DFT results

a-InGaZnO4 (low density, 5.53 g/cc), O atom (neighbours Ga at 1.82 Å (which has 4 O), Zn at 1.99 Å (4 O), In at 2.09 Å (5 O)), sample 3, generated by quenching, no defect introduced, smeared by 1 eV, energy axis anchored to the peak position measured for ZnO by r2SCAN with a full core hole (remark: not checked against measurements; a learned potential made the glass) => O K-edge absorption cross section at the 1st of 2 peaks 1.12 Mb, O K-edge XAS intensity at the top of peak 2 of 2 (as a cross section) 0.43 Mb
amorphous In-Ga oxide (In:Ga = 3:1), O atom (neighbours Ga at 1.89 Å (which has 5 O), In at 2.16 Å (5 O), In at 2.22 Å (6 O), In at 2.25 Å (5 O); 3.89 Å from the defect) at an O vacancy (charge +2; the missing O was bonded to 1 In and 2 Ga; nearest metals Ga at 2.1 Å, In at 2.3 Å, Ga at 2.8 Å, In at 3.4 Å and Ga at 3.4 Å), 1 eV broadening, energy scale calibrated to ZnO's measured peak by LAK with a full core hole on r2SCAN geometries (remark: not checked against measurements; a learned potential made the glass; includes a lasting rearrangement of the glass) => O K-edge absorption cross section at the 1st of 3 peaks 0.97 Mb, O K-edge XAS intensity at the top of peak 2 of 3 (as a cross section) 0.78 Mb, oxygen K-edge X-ray absorption cross section at peak 3 of 3 0.76 Mb
non-crystalline In–Ga–Zn oxide with [In]:[Ga]:[Zn] = 1:1:4, O atom (neighbours Zn at 1.96 Å (which has 4 O), In at 2.06 Å (5 O), Zn at 2.07 Å (5 O), Zn at 2.24 Å (5 O)), sample 3, generated by quenching, no defect introduced, smeared by 1 eV, energy axis anchored to the peak position measured for ZnO by LAK with a full core hole on r2SCAN geometries (remark: not checked against measurements; a learned potential made the glass) => O K-edge absorption cross section at the 1st of 3 peaks 1.06 Mb, O K-edge XAS intensity at the top of peak 2 of 3 (as a cross section) 0.69 Mb, oxygen K-edge X-ray absorption cross section at peak 3 of 3 0.67 Mb
non-crystalline In–Ga–Zn oxide with [In]:[Ga]:[Zn] = 3:1:2, O atom (of a hydroxyl; neighbours Zn at 2.07 Å (which has 4 O), In at 2.12 Å (5 O); H at 0.981 Å; 0.98 Å from the defect) at interstitial H (charge +1; as a hydroxyl; nearest metals Zn at 2.4 Å, In at 2.7 Å, In at 2.7 Å, In at 2.7 Å and Ga at 3.4 Å), 1 eV smearing, energy calibration from the experimental ZnO peak position by r2SCAN with half a core hole (remark: not checked against measurements; a learned potential made the glass) => O K-edge XAS cross section at the maximum of the sole peak 1.49 Mb
non-crystalline In–Ga–Zn oxide with [In]:[Ga]:[Zn] = 1:3:2, O atom (neighbours Ga at 1.85 Å (which has 4 O), Ga at 1.94 Å (4 O), Ga at 1.98 Å (4 O); 2.43 Å from the defect) at an O vacancy (charge +2; the missing O was bonded to 2 In and 1 Ga; nearest metals Ga at 2.0 Å, Ga at 2.4 Å, In at 2.4 Å, In at 3.0 Å and Ga at 3.0 Å), 1 eV smearing, energy calibration from the experimental ZnO peak position by LAK with a full core hole on r2SCAN geometries (remark: not checked against measurements; a learned potential made the glass; includes a lasting rearrangement of the glass) => O K-edge absorption cross section at the 1st of 4 peaks 1.19 Mb, O K-edge XAS intensity at the top of peak 2 of 4 (as a cross section) 1.10 Mb, oxygen K-edge X-ray absorption cross section at peak 3 of 4 0.32 Mb, σ_abs at the 4th of 4 O K-edge maxima 0.32 Mb
non-crystalline In–Ga–Zn oxide with [In]:[Ga]:[Zn] = 1:1:2, mean spectrum of 8 random O atoms, sample 2, generated by quenching, no defect introduced, smeared by 1 eV, energy axis anchored to the peak position measured for ZnO by r2SCAN with half a core hole (remark: not checked against measurements; a learned potential made the glass) => O K-edge XAS cross section at the maximum of the sole peak 1.02 Mb
amorphous In-Ga-Zn oxide (In:Ga:Zn = 3:1:1), O atom (neighbours In at 2.10 Å (which has 5 O), In at 2.12 Å (6 O), In at 2.12 Å (5 O); 2.23 Å from the defect) at an O vacancy (charge +2; the missing O was bonded to 3 In; nearest metals In at 2.2 Å, In at 2.2 Å, In at 2.7 Å, In at 3.4 Å and In at 3.6 Å), 1 eV broadening, energy scale calibrated to ZnO's measured peak by LAK with a full core hole on r2SCAN geometries (remark: not checked against measurements; a learned potential made the glass; includes a lasting rearrangement of the glass) => O K-edge absorption cross section at the 1st of 2 peaks 1.26 Mb, O K-edge XAS intensity at the top of peak 2 of 2 (as a cross section) 0.52 Mb
non-crystalline In–Ga–Zn oxide with [In]:[Ga]:[Zn] = 4:1:1, O atom (neighbours Ga at 1.86 Å (which has 4 O), Zn at 2.12 Å (4 O), In at 2.16 Å (5 O), Zn at 2.18 Å (4 O); 2.54 Å from the defect) at an O vacancy (charge +2; the missing O was bonded to 1 In, 1 Ga and 2 Zn; nearest metals In at 2.3 Å, Zn at 2.4 Å, Zn at 2.5 Å, Ga at 3.1 Å and Zn at 3.2 Å), 1 eV smearing, energy calibration from the experimental ZnO peak position by r2SCAN with half a core hole (remark: not checked against measurements; a learned potential made the glass; includes a lasting rearrangement of the glass) => O K-edge XAS cross section at the maximum of the sole peak 1.39 Mb
amorphous Ga2O3 (a-Ga2O3), O atom (neighbours Ga at 1.88 Å (which has 5 O), Ga at 1.92 Å (4 O), Ga at 1.99 Å (6 O)), sample 4, generated by quenching, no defect introduced, smeared by 1 eV, energy axis anchored to the peak position measured for ZnO by r2SCAN with half a core hole (remark: not checked against measurements; a learned potential made the glass) => O K-edge absorption cross section at the 1st of 4 peaks 1.03 Mb, O K-edge XAS intensity at the top of peak 2 of 4 (as a cross section) 0.92 Mb, oxygen K-edge X-ray absorption cross section at peak 3 of 4 0.91 Mb, σ_abs at the 4th of 4 O K-edge maxima 0.50 Mb
amorphous In-Ga-Zn oxide (In:Ga:Zn = 1:3:6), O atom (neighbours Ga at 1.85 Å (which has 4 O), Zn at 1.90 Å (4 O), Ga at 1.90 Å (4 O)), defect-free, quenched sample 4, 1 eV broadening, energy scale calibrated to ZnO's measured peak by LAK with a full core hole on r2SCAN geometries (remark: not checked against measurements; a learned potential made the glass) => O K-edge absorption cross section at the 1st of 3 peaks 0.91 Mb, O K-edge XAS intensity at the top of peak 2 of 3 (as a cross section) 1.08 Mb, oxygen K-edge X-ray absorption cross section at peak 3 of 3 0.78 Mb
amorphous In-Ga-Zn oxide (In:Ga:Zn = 10:1:1), O atom (neighbours In at 2.16 Å (which has 5 O), In at 2.18 Å (5 O), In at 2.29 Å (6 O), In at 2.32 Å (7 O)), defect-free, quenched sample 2, 1 eV broadening, energy scale calibrated to ZnO's measured peak by r2SCAN with a full core hole (remark: not checked against measurements; a learned potential made the glass) => O K-edge absorption cross section at the 1st of 2 peaks 1.40 Mb, O K-edge XAS intensity at the top of peak 2 of 2 (as a cross section) 0.77 Mb
non-crystalline In–Ga–Zn oxide with [In]:[Ga]:[Zn] = 5:1:3, O atom (of a hydroxyl; neighbours Zn at 2.03 Å (which has 4 O), Zn at 2.08 Å (4 O), In at 2.28 Å (6 O); H at 0.996 Å; 1.0 Å from the defect) at interstitial H (charge +1; as a hydroxyl; nearest metals Zn at 2.3 Å, Zn at 2.6 Å, In at 2.6 Å, In at 2.6 Å and Ga at 2.8 Å), 1 eV smearing, energy calibration from the experimental ZnO peak position by r2SCAN with half a core hole (remark: not checked against measurements; a learned potential made the glass) => O K-edge XAS cross section at the maximum of the sole peak 1.97 Mb
non-crystalline In–Ga–Zn oxide with [In]:[Ga]:[Zn] = 4:2:3, O atom (neighbours Zn at 1.91 Å (which has 4 O), Zn at 2.04 Å (5 O), In at 2.12 Å (6 O)), quenched configuration 4, free of defects, after an energy-lowering rearrangement, broadening width 1 eV, measured ZnO peak used as the energy calibration standard by LAK with a full core hole on r2SCAN geometries (remark: not checked against measurements; a learned potential made the glass) => O K-edge absorption cross section at the 1st of 3 peaks 0.95 Mb, O K-edge XAS intensity at the top of peak 2 of 3 (as a cross section) 0.45 Mb, oxygen K-edge X-ray absorption cross section at peak 3 of 3 0.43 Mb
amorphous In-Ga-Zn oxide (In:Ga:Zn = 2:1:2), O atom (neighbours Ga at 1.85 Å (which has 5 O), In at 2.08 Å (5 O), In at 2.24 Å (6 O), Zn at 2.31 Å (5 O)), defect-free, quenched sample 2, 1 eV broadening, energy scale calibrated to ZnO's measured peak by r2SCAN with a full core hole (remark: not checked against measurements; a learned potential made the glass) => O K-edge absorption cross section at the 1st of 3 peaks 0.86 Mb, O K-edge XAS intensity at the top of peak 2 of 3 (as a cross section) 0.91 Mb, oxygen K-edge X-ray absorption cross section at peak 3 of 3 0.90 Mb
non-crystalline In–Ga–Zn oxide with [In]:[Ga]:[Zn] = 5:1:6, O atom (neighbours In at 2.13 Å (which has 6 O), In at 2.17 Å (5 O), In at 2.18 Å (5 O), In at 2.23 Å (6 O)), sample 1, generated by quenching, no defect introduced, smeared by 1 eV, energy axis anchored to the peak position measured for ZnO by r2SCAN with half a core hole (remark: not checked against measurements; a learned potential made the glass) => O K-edge absorption cross section at the 1st of 2 peaks 1.00 Mb, O K-edge XAS intensity at the top of peak 2 of 2 (as a cross section) 1.11 Mb
amorphous In-Ga-Zn oxide (In:Ga:Zn = 1:2:1), O atom (neighbours Ga at 2.00 Å (which has 5 O), Zn at 2.09 Å (4 O), Ga at 2.10 Å (5 O), In at 2.10 Å (5 O)), defect-free, quenched sample 1, 1 eV broadening, energy scale calibrated to ZnO's measured peak by LAK with a full core hole on r2SCAN geometries (remark: not checked against measurements; a learned potential made the glass) => O K-edge absorption cross section at the 1st of 3 peaks 1.04 Mb, O K-edge XAS intensity at the top of peak 2 of 3 (as a cross section) 0.59 Mb, oxygen K-edge X-ray absorption cross section at peak 3 of 3 0.93 Mb
non-crystalline In-Zn oxide of metal composition In:Zn = 1:1, O atom (neighbours Zn at 1.99 Å (which has 3 O), In at 2.08 Å (5 O), In at 2.11 Å (5 O), Zn at 2.42 Å (4 O); 2.39 Å from the defect) at an O vacancy (charge 0; the missing O was bonded to 1 In and 3 Zn; nearest metals Zn at 1.5 Å, Zn at 1.7 Å, Zn at 1.7 Å, Zn at 2.7 Å and In at 3.0 Å), 1 eV smearing, energy calibration from the experimental ZnO peak position by LAK with a full core hole on r2SCAN geometries (remark: not checked against measurements; a learned potential made the glass; it may ionize in a larger cell; includes a lasting rearrangement of the glass) => O K-edge absorption cross section at the 1st of 2 peaks 0.83 Mb, O K-edge XAS intensity at the top of peak 2 of 2 (as a cross section) 0.50 Mb
amorphous In-Ga-Zn oxide (In:Ga:Zn = 2:1:1), O atom (neighbours In at 2.02 Å (which has 5 O), In at 2.14 Å (6 O), In at 2.14 Å (6 O)), defect-free, quenched sample 2, 1 eV broadening, energy scale calibrated to ZnO's measured peak by r2SCAN with a full core hole (remark: not checked against measurements; a learned potential made the glass) => O K-edge absorption cross section at the 1st of 5 peaks 0.86 Mb, O K-edge XAS intensity at the top of peak 2 of 5 (as a cross section) 0.70 Mb, oxygen K-edge X-ray absorption cross section at peak 3 of 5 0.75 Mb, σ_abs at the 4th of 5 O K-edge maxima 0.40 Mb, σ_abs at the 5th of 5 O K-edge maxima 0.37 Mb